Crystal & Case & Method & Remark & Result \\
\hline
W(110) + 0.5 ML O (2×1, 3-fold hollow) + 3.5 Cl(ads) per nm² & removal of one surface atom as W(g), surface area of 1.13 nm² per cell & rev-vdW-DF2//r2SCAN+rVV10 & not checked against measurements; an upper bound & removal energy at the easiest site found, with any ligands taken from the surface 9.92 eV \\
gaseous GaMe2(NiPr2) & name: (diisopropylamido)dimethylgallium & binary-encounter-Bethe (BEB) theory on G0W0 levels//ωB97X-D3(BJ) & not checked against measurements & total electron-impact ionization cross section at 50 eV 28.6 Å²; total electron-impact ionization cross section at 70 eV 30.1 Å²; total electron-impact ionization cross section at 100 eV 29.2 Å²; total electron-impact ionization cross section at 200 eV 23.2 Å²; total electron-impact ionization cross section at 500 eV 13.8 Å²; total electron-impact ionization cross section at 1000 eV 8.45 Å² \\
shorted capacitor of tetragonal (P4mm) BaTiO3 (001) on SrO-ended SrRuO3(001) and under TiN(001) & 17 cation planes thick, ending in TiO2, cubic perovskite SrRuO3 and rock-salt TiN strained to fit the film, abrupt single-domain model, polarized away from the top interface, reached by spontaneous reversal from the opposite polarity, planes counted from the interface that the polarization points away from & r2SCAN+rVV10 & not checked against measurements; the top electrode is strained by up to 6.1% & average Bader charge of the cations in cation plane 1 2.19 e; average Bader charge of the cations in cation plane 2 1.57 e; average Bader charge of the cations in cation plane 3 2.29 e; average Bader charge of the cations in cation plane 4 1.56 e; average Bader charge of the cations in cation plane 5 2.28 e; average Bader charge of the cations in cation plane 6 1.56 e \\
SiH3SiH2SiH2 adsorbed on Si-terminated CoSi2(111) precovered with 1.3 iPr-amd per nm² & 1.49 nm² cell, iPr-amd: N,N'-diisopropylacetamidinate & optB88-vdW//rev-vdW-DF2 & the same calculation in rev-vdW-DF2 missed its lab check on clean surfaces; a pose with a barely broken bond is lower; an adsorbed state may be short-lived; the clean surface was searched harder than the layer; the clean surface's cell may differ in width & change in adsorption energy relative to the clean surface (positive = weaker binding) 0.17 eV \\